DFT results

Pb2TiSnO6 (space group Pmm2), +0.75% biaxial strain in the (001) plane by DFT-PBEsol -> reciprocal of the direction-averaged inverse hole effective mass 0.582 m_e, strain energy 0.991 meV atom⁻¹, average in-plane stress (tensile positive) 1.800 GPa
titanium(IV) sulfide, 2D sheet, in the TiSe2 lattice by DFT-PBEsol -> lowest q = 0 optical phonon frequency ν_opt (minus sign if imaginary) 110.8 1/cm
Ga2Al3Sb5 (space group Imm2), biaxially strained by -2.25% in the (100) plane by rSCAN -> average electron effective mass 0.17 m_e
CdHgV2O7 (space group C2) by DFT-PBEsol -> theoretical band gap 2.04 eV